| Formula | Space group | observed | Theory | Result |
|---|---|---|---|---|
| orthorhombic C12H6F2N2O4Zn | Fdd2 | - | r²SCAN+rVV10 | gap slope with pressure -97.4 meV/GPa; computed gap slope with log volume 1.62 eV; computed least direct gap slope with log volume 1.66 eV; hydrostatic bulk modulus 16.6 GPa |
| rhombohedral ZnK2Rb2Sb2 | R-3m | - | r²SCAN+rVV10 | gap slope with pressure 183 meV/GPa; computed gap slope with log volume -2.47 eV; computed least direct gap slope with log volume -2.58 eV; hydrostatic bulk modulus 13.5 GPa |
| ULMOF-2 (C14H8Li2O4) | - | - | r²SCAN+rVV10 | gap slope with pressure -28.2 meV/GPa; computed gap slope with log volume 0.51 eV; computed least direct gap slope with log volume 0.33 eV; hydrostatic bulk modulus 18.1 GPa |
| monoclinic Au3P11 | Cm | - | r2SCAN | gap slope with pressure -48.9 meV/GPa; computed gap slope with log volume 3.27 eV; computed least direct gap slope with log volume 2.14 eV; hydrostatic bulk modulus 66.8 GPa |
| monoclinic C6H10CdCl4N2 | P2_1/c | - | r²SCAN+rVV10 | gap slope with pressure 22.4 meV/GPa; computed gap slope with log volume -0.55 eV; computed least direct gap slope with log volume -0.55 eV; hydrostatic bulk modulus 24.5 GPa |
| YRhTeO6 | P-31c | - | r2SCAN | gap slope with pressure 19.4 meV/GPa; computed gap slope with log volume -3.05 eV; computed least direct gap slope with log volume -3.04 eV; hydrostatic bulk modulus 157 GPa |
| Mg2RhH5 | P4/nmm | - | r2SCAN | gap slope with pressure -1.9 meV/GPa; computed gap slope with log volume 0.14 eV; computed least direct gap slope with log volume 0.11 eV; hydrostatic bulk modulus 72.9 GPa |
| orthorhombic FeF4 | P2_12_12_1 | - | r²SCAN+U | gap slope with pressure -77.4 meV/GPa; computed gap slope with log volume 2.21 eV; computed least direct gap slope with log volume 2.38 eV; log moment slope with log volume 0.02; hydrostatic bulk modulus 28.6 GPa |
| trigonal CaSbAsO6 | P-31c | - | r2SCAN | gap slope with pressure 47.1 meV/GPa; computed gap slope with log volume -5.06 eV; computed least direct gap slope with log volume -5.31 eV; hydrostatic bulk modulus 107 GPa |
| rhombohedral SiAsTe3 | R-3 | - | r²SCAN+rVV10 | gap slope with pressure -49.6 meV/GPa; computed gap slope with log volume 1.18 eV; computed least direct gap slope with log volume 2.68 eV; hydrostatic bulk modulus 23.8 GPa |
| orthorhombic Ga2NiO4 | Imma | - | r²SCAN+U | gap slope with pressure 21.2 meV/GPa; computed gap slope with log volume -4.08 eV; computed least direct gap slope with log volume -4.27 eV; log moment slope with log volume 0.04; hydrostatic bulk modulus 192 GPa |
| hexagonal MoSe2 | P-6m2 | MoSe2 (P63/mmc): bulk modulus 45.7 GPa | r²SCAN+rVV10 | gap slope with pressure -99.2 meV/GPa; computed gap slope with log volume 3.40 eV; computed least direct gap slope with log volume -0.63 eV; hydrostatic bulk modulus 34.3 GPa |